When an O atom (bonded to 2 In and 2 Zn; to 2 In and 1 Zn without the defect; 2.86 Å from the defect) at interstitial H (charge -1; as H on metal; nearest metals In at 1.7 Å, In at 3.0 Å, Ga at 3.2 Å, In at 3.3 Å and Zn at 3.6 Å) in amorphous InGaZnO4 with a low mass density of 4.75 g cm⁻³ is calculated with LAK on r²SCAN geometries (remark: such values missed their lab check; a learned potential made the glass; usually not the lowest form at this charge), the ¹⁷O quadrupolar coupling constant C_Q is 4.66 MHz.
We ran r²SCAN+rVV10 on a C atom (in C8H13HfO; bonded to 3 H and O) of the adsorbed product of the step O-H* + Hf(MeCp)2Me(OMe) → O-Hf(MeCp)Me(OMe)* + MeCpH on α-cristobalite SiO2(101) with 4.9 single silanols per nm² (coverage 0.61 per nm²) (remark: the product may have lower forms) and found that its C-H bond distance is 1.09 angstrom, its C-O bond distance is 1.41 angstrom and its height above the topmost non-hydrogen atom of the adsorbate-free surface is 1.7 angstrom.